DFT results

Calculations on GaOsNbBe [F-43m, No. 216] with GGA-PBEsol yield a K<sub>0</sub> of 215 GPa.

Calculations on SnY<sub>3</sub>As<sub>4</sub> [Pm-3m, No. 221] with GGA-PBEsol yield a K<sub>0</sub> of 78 GPa.

Calculations on Lu<sub>2</sub>B [Fm-3m, No. 225] with HSE06 hybrid DFT yield an average DOS within approximately ±0.2 eV of the Fermi level of 0.265 states/eV per atom and a mean magnitude of the group velocity on the Fermi surface of 6.752 10⁵ m/s.

Calculations on AlCdZnNaSe<sub>3</sub>S [P1, No. 1] with MACE-MPA-0 (machine-learned potential) yield a Hill shear modulus of 13.92 GPa, an E<sub>Hill</sub> of 37.46 GPa, a max. Γ phonon freq. (computed cell) of 390.8 cm^-1, an energy of mixing ΔE<sub>mix</sub> (reference states: NaCd<sub>2</sub>AlSe<sub>3</sub>S and NaZn<sub>2</sub>AlSe<sub>3</sub>S, both in space group Cm) of -2.420 meV atom⁻¹, a VRH Poisson's ratio of 0.346 and a longitudinal wave velocity of the polycrystalline aggregate of 3.856 km/s.

With GGA-PBEsol, we obtain for AlGaOs [I4mm, No. 107] a ΔH<sub>f</sub> of -0.39 eV/atom.

With r2SCAN+D4, we obtain for AlZnCu<sub>6</sub> [P-6m2, No. 187] a ΔH<sub>f</sub> of -0.14 eV/atom.

Calculations on TaBe [Cmcm, No. 63] with GGA-PBEsol yield a ΔH<sub>f</sub> of -0.16 eV/atom.

With r2SCAN+D3(BJ)-ATM, we obtain for NH<sub>4</sub>Br [Imm2, No. 44] a wavenumber of the lowest-lying optical phonon at the Brillouin zone centre (negative if imaginary) of -109.4 cm^-1, an average electronic part of the relative permittivity of 2.542 and an isotropically averaged refractive index n(λ → ∞) of 1.594. Experiment gives NH4Br (cubic, Pm-3m) a refractive index of 1.7108 (single crystal, at 589.3 nm, 298 K). Experiment gives NH4Br (solid, Pm-3m) an electronic permittivity of 2.9.